r2SCAN+rVV10 predicts that BeYGe [#194] has a volume per atom of 17.8 Å³/atom.